Calculated properties

Crystal	Symmetry	Case	Functional	Remark	Result
ScF3(100) at its fivefold site	-	reaction Sc* + 3 F* + Htfac(g) → Sc vacancy + ScF2(tfac)(g) + HF(g) (tfac = trifluoroacetylacetonate) at a top Sc atom (originally bonded to 5 F), 1.62 nm² cell	ωB97M-V//r2SCAN+rVV10	r2SCAN+rVV10 missed its lab check on which materials etch; includes a rearrangement of the surface; the vacancy's form may be peculiar to r2SCAN+rVV10	overall reaction energy per atom removed 4.57 eV
hexagonal BN	-	Si_B-V_B, at the measured lattice, charge -3, spin 1/2, about C1 symmetry, nucleus: Si with 3 N at 1.69 to 1.80 Å, part of the defect and with the most spin	DD-PBE0 on HSE06 geometries	the isotropic part lacks core polarization	isotropic ²⁹Si hyperfine coupling a -727 MHz; axial ²⁹Si hyperfine coupling b (A∥ = a + 2b) -59.0 MHz
ZnO (P63mc) with Mn on 2.78% of the Zn sites (1.2×10²¹ cm⁻³)	-	periodic array of neutral dopants, at the undoped r2SCAN lattice, no spin-orbit coupling	HSE06 on r2SCAN geometries	not checked against measurements	dopant scattering potential for electrons (rms matrix element times cell volume, between states 0.60 Å⁻¹ apart and 1.05 eV from the band edge) 21 eV Å³
gas-phase reaction Co(OAc)3 → Co(OAc)2 + OAc	-	-	a collision-limit estimate on r2SCAN-D4//PBE0-D3(BJ)	not checked against measurements	log10 of an upper bound on the high-pressure rate constant in s⁻¹ (400 °C) 1.3
reaction Al(CH3CH(CH2)CH3)3Cl* + Ni(tmeda)Cl* → Ni(CH3CH(CH2)CH3)(tmeda)Cl* + Al(CH3CH(CH2)CH3)2Cl* on Al-terminated NiAl(100)	-	tmeda: tetramethylethylenediamine	optB88-vdW//rev-vdW-DF2	this method puts whole depositions too far uphill	reaction energy (each species adsorbed separately) 2.15 eV
amorphous In-Zn oxide (In:Zn = 5:1)	-	O atom (neighbours In at 2.17 Å (which has 6 O), In at 2.17 Å (6 O), In at 2.24 Å (6 O), In at 2.30 Å (5 O); 2.86 Å from the defect) at an O vacancy with one H 2.1 Å away (charge -1; as H on metal; the missing O was bonded to 3 In; the metals nearest to the vacant site are In at 1.7 Å, In at 1.8 Å, In at 2.2 Å, In at 3.6 Å and In at 3.9 Å)	HSE06 on r2SCAN geometries	such values missed their lab check; a learned potential made the glass; the structure isn't a minimum in HSE06; metals trap two of the electrons, and in HSE06 such forms are almost never as stable as charge +1	quadrupole coupling C_Q of ¹⁷O -3.07 MHz; field-gradient asymmetry η 0.58
HCOO adsorbed on Br-precovered Mo(321) with 6.3 Br atoms per nm²	-	surface cell area 1.11 nm²	optB88-vdW//rev-vdW-DF2	the same calculation in rev-vdW-DF2 missed its lab check on clean surfaces	formation energy (against H2O(g), CH4(g) and H2(g)) 0.51 eV; change in adsorption energy from the clean surface (positive if weaker) 1.10 eV
HfZrO4	Pc	vacancy of O next to interstitial H, on the O site with 2 Hf + 1 Zr neighbours at a mean 2.11 Å, net spin 0 μB at charge +3 and 1 μB at charge +2	DD-r2SCAN	one charge is never the lowest (negative U); the pair isn't bound at some charges; such values missed their lab check	relaxation energy (charge +3, from the geometry of charge +2) 1.23 eV; Huang Rhys factor (charge +3, from the geometry of charge +2) 41; effective phonon energy (charge +3, along the +3/+2 configuration coordinate) 25 meV; relaxation energy (charge +2, from the geometry of charge +3) 1.22 eV; Huang Rhys factor (charge +2, from the geometry of charge +3) 40; effective phonon energy (charge +2, along the +3/+2 configuration coordinate) 26 meV
α-cristobalite SiO2(101) with 4.9 single silanols per nm²	-	reaction O-SiHCl2* + OH → O-SiCl2* + H2O (hydrogen abstraction by a radical; following O-H* + SiHCl3 → O-SiHCl2* + HCl; the grafted Si is bonded to one O of the surface), 1.63 nm² cell	rev-vdW-DF2//r2SCAN+rVV10	not checked against measurements; a higher saddle may lie on the way; depends by tenths of an eV on whether the radical is hydrogen-bonded; depends on whether the radical takes a hydrogen bond; the saddle covers only a later part of the step	activation barrier (from the start of the path) 0.93 eV; transition-state energy (relative to the separated reactants) -0.68 eV
SiH3N(CH3)2 adsorbed on Si-terminated CoSi2(111) precovered with 3.4 acac per nm²	-	1.49 nm² cell, acac: acetylacetonate	optB88-vdW//rev-vdW-DF2	the same calculation in rev-vdW-DF2 missed its lab check on clean surfaces; the surface itself rearranges; the layer rearranges into a lower form than its reference; an adsorbed state may be short-lived; it may split as it lands; the layer has a lower arrangement that the search missed	adsorption energy (negative if bound) -0.46 eV
rutile SnO2	-	In_Sn-Nb_Sn, energetically preferred configuration in each charge state	HSEsol	not checked against measurements	relaxation volume (charge 0) 1.8 Å³; slope of the formation energy with tensile biaxial strain in the (001) plane (charge 0) -41 meV/%; slope of the formation energy with tensile strain under uniaxial stress along [100] (charge 0) -8 meV/%
Ni in place of one Si atom in the top plane of the Si/Ti-terminated Ti5Si3(0001) surface	-	-	RPBE on rescaled rev-vdW-DF2 geometries	the same calculation in rev-vdW-DF2 missed its lab check on pure metals	substitution energy (Ni taken from ferromagnetic solid Ni, Si returned to solid Si) 1.42 eV; segregation energy (from the like site 5.1 Å deep, negative if this site is favored) -0.13 eV
a-In–Ga–Zn–O with cation ratio In:Ga:Zn = 3:2:1	-	O atom (neighbours Zn at 2.08 Å (which has 4 O), In at 2.15 Å (6 O), In at 2.18 Å (6 O), In at 2.23 Å (6 O); 2.7 Å from the defect) at an O vacancy (charge +2; the missing O was bonded to 1 Ga and 3 Zn; nearest metals Zn at 2.4 Å, Zn at 2.5 Å, Zn at 2.6 Å, Ga at 2.7 Å and In at 3.1 Å)	r2SCAN with a full core hole	such values missed their lab check; a learned potential made the glass	shift of the onset of the O K-edge absorption (relative to the same atom without the defect) 0.16 eV; shift of the centroid of the O K-edge absorption (relative to the same atom without the defect) -0.13 eV
a-In–Ga–Zn–O with cation ratio In:Ga:Zn = 2:1:2	-	In atom (with a share of the trapped electrons; neighbours O at 2.11, 2.13, 2.14 and 2.39 Å; nearest metal Ga at 3.00 Å; 1.9 Å from the defect) at an O vacancy (charge 0; the missing O was bonded to 2 In and 2 Ga; nearest metals In at 1.9 Å, Ga at 2.1 Å, Ga at 2.2 Å, In at 2.4 Å and Zn at 2.9 Å)	r2SCAN meta-GGA	not checked against measurements; a learned potential made the glass; it may ionize in a larger cell; with the core hole its sign may differ	initial-state In 1s binding-energy shift (relative to its element's mean in the defect-free film) -0.01 eV; initial-state In 1s binding-energy shift (relative to the same atom without the defect) 0.21 eV
wurtzite ZnO	P63mc	Fe_i, charge state +3, 5 unpaired electrons, free-carrier scattering neglected, defect concentration 1 × 10²⁰ cm⁻³, directionally averaged	HSE06 (partly with r2SCAN force constants) + T-matrix and Boltzmann transport	the same calculation in r2SCAN missed its lab check on dopants that give free carriers; the defect's scattering is probably a little low; leaves out scattering by the defect's spin or reorientation	lattice thermal conductivity at 300 K (free paths limited by boundaries to 20 nm) 7.16 W/(m K); lattice thermal conductivity at 300 K (free paths limited by boundaries to 100 nm) 10.9 W/(m K); lattice thermal conductivity at 300 K (free paths limited by boundaries to 1000 nm) 15.4 W/(m K)
bare hexagonal La2O3(0001)	-	ordered monolayer of the carboxylic acid C7H6O2 (R-COOH → RCOO* + H*, R = phenyl, H* on a surface anion), grafting density 4.99 molecules/nm², 2 per simulation cell	BEEF-vdW on rev-vdW-DF2 geometries	not checked against measurements; includes a rearrangement of the surface	reaction energy per molecule (from the uncoated surface and the gas, negative if favourable) -1.65 eV
ordered Mg0.75Cd0.25Te	P-43m	As_i, ordered phase of the alloy	HSE06 hybrid DFT	-	distance from the As atom to its nearest neighbour, Cd (charge +1) 2.57 Å; distance from the As atom to its nearest neighbour, Cd (charge -1) 2.56 Å
solid Li2Pb2(OtBu)6	-	molecular crystal, space group P21/c, Z = 2 in the primitive cell	r2SCAN+rVV10//rev-vdW-DF2	the same calculation in rev-vdW-DF2 missed its lab check on differences between like compounds	static sublimation energy (no vibrations) 148.0 kJ/mol; sublimation enthalpy at 298 K (estimated as the static energy minus 2RT) 143.0 kJ/mol
pristine Ru(0001) slab	-	band of the rock of CH3 bonded to C (mixed with the symmetric N-C stretch of CH bonded to two C and N; the 4th highest in wavenumber of 5 such; one mode per cell) at the reacting site after the step SiH3(NiPr2) → SiH3* + NiPr2*, cell area 1.0 nm²	rev-vdW-DF2	not checked against measurements; the product may have lower forms	infrared intensity (per cell, field normal to the surface) 1.1 km/mol
TaC	Fm-3m	vacancy-mediated migration of La, substitutional on the Ta site, paired with V_Ta	RPBE on r2SCAN geometries	the same calculation in r2SCAN missed its lab check	activation energy of diffusion at a fixed vacancy concentration 4.77 eV
Si–Si bond cleavage in the SiGe cluster model Si(OH)3-Si(SiH3)(GeH3)2 by HF2⁻ in aqueous solution	-	extra explicit waters: 3, etchant: 1 M, mechanism: associative	ωB97M-V/SMD//B3LYP-D4	this method missed its lab check	electronic energy of the product complex relative to the separated reactants -169.4 kJ/mol
in-plane diffusion of N in the Σ3 (112)/[1-10] symmetric tilt GB of BCC Ta	-	-	r2SCAN meta-GGA	this method missed its lab check	activation energy including any defect formation (along [1-10]) 2.01 eV; activation energy including any defect formation (along [11-1]) 1.99 eV; activation energy in the easiest direction minus the bulk's 0.44 eV; activation energy in the easiest direction minus the bulk's, plus the segregation energy 0.06 eV
gaseous Fe(CO)3(PF3)⁺	-	doublet, cation of: tricarbonyl(trifluorophosphine)iron	ωB97M-V//ωB97X-D3(BJ)	a ground state's spin is unsure	electronic energy of the quartet relative to the doublet -0.05 eV
p(2×2)-O/Ir(111) (0.25 ML, fcc hollow)	-	Cl atom (bonded to Mo; one of 2 alike) of intact adsorbed MoOCl4, areal coverage of 0.98 per square nanometer	r2SCAN on r2SCAN+rVV10 geometries	at best metastable, as a reacted form is lower	Bader charge of Cl (ground state) -0.45 e; Bader charge of Cl (with the core hole, counting its charge) 0.07 e; adsorbate's gain of Bader electrons with the core hole (which overstates the charge transfer) 0.73; range of the initial-state Cl 2p3/2 shifts over the like atoms (highest less lowest) 0.15 eV
α-GeSe	Pnma	Pb on Ge's site, with the pure elements as reservoirs	rev-vdW-DF2 with HSE06 band edges	not checked against measurements	formation energy with Fermi level in mid gap -0.34 eV; most stable charge with Fermi level in mid gap 0.00 e
polar orthorhombic HfO2	Pca21	Si_Hf-O_i, charge +1, spin 1/2, about C1 symmetry, nucleus: O with 3 Hf at 1.99 to 2.07 Å, 2.38 Å from the atom with the most spin	HSE06 hybrid DFT	the electron may be partly the host's own	net p spin on the atom (in its PAW sphere) 0.028 electrons
α-Al2O3	R-3c	C on Al's site next to Mg on Al's site, charge -1, C1 symmetry, atom: the defect's C, with 3 O as neighbours	r2SCAN meta-GGA	-	single-atom (Einstein) wavenumber (stiffest axis, with all other atoms held) 986 cm-1; single-atom (Einstein) wavenumber (middle axis, with all other atoms held) 903 cm-1; single-atom (Einstein) wavenumber (softest axis, with all other atoms held) 582 cm-1
HfO2 in the polar orthorhombic Pca2_1 structure with Se substituted on 3.12% of the anion sites	-	stress-free Hf32O62Se2 supercell, lowest-barrier unconstrained polarization reversal pathway found in 32 f.u.	r2SCAN+rVV10	-	volume per cation site (at the transition state) 33.94 Å³; calculated band gap (at the transition state) 2.76 eV
the aqueous cleavage of the Si-Si bond of Si(SiH3)F2-SiH3 (a cluster model of silicon) by OH⁻	-	4 further explicit waters, etchant at 1 mol/L, associative path	ωB97M-V/SMD//B3LYP-D4	this method missed its lab check; the change with temperature is unreliable	Gibbs energy barrier at 80 °C (largest rise from the reactants or any minimum reached first) 41.8 kJ/mol; log10 of the Eyring rate per bond in s⁻¹ (80 °C, 1 mol/L of etchant) 6.7
V_O near the a-SiO2/β-Ga2O3(-201) interface	-	2.9 Å into β-Ga2O3 from interface 1, site bonded to 4 Ga	HSE06 hybrid DFT	one site in one model; a metastable level; not converged with the cell's size; this method missed its lab check	transition level above valence band of amorphous SiO2 (-1/-2) 4.04 eV; transition level below conduction band of amorphous SiO2 (-1/-2) 3.43 eV
monoclinic ZrO2	P21/c	Ga on Zr's site next to N on O's site, charge +1, spin 1/2, on the O site with 3 Zr at a mean 2.09 Å, about C1 symmetry, nucleus: Zr with 6 O at 2.03 to 2.30 Å and 1 N at 2.23 Å, 2.23 Å from the atom with the most spin	PBEsol on HSE06 geometries	this charge is never the stable one; the isotropic part lacks core polarization	axial ⁹¹Zr hyperfine coupling b (A∥ = a + 2b) 0.44 MHz
(100)-oriented Si0.5Ge0.5 with a bare surface (tilted dimers, p(2×2) superstructure)	-	O atom (bonded to O, and to Ge of the surface) of intact adsorbed O2, areal coverage of 0.82 per square nanometer	PBEsol ΔSCF on r2SCAN+rVV10 geometries	not checked against measurements; one random arrangement of the alloy; at best metastable, as a reacted form is lower; less sure, as electrons probably drifted into a level that the hole pulls down	core-level O 1s binding-energy shift (relative to O bonded to 2 H in gaseous H2O) -3.85 eV